{"formula": "α-gallium nitride", "case": "Ta_i center", "xc": "HSE06 hybrid DFT", "remark": "a lower state may be missing; a further charge may be stable; this method missed its lab check", "most positive stable charge [e]": 5, "lowest stable charge state [e]": 0.00}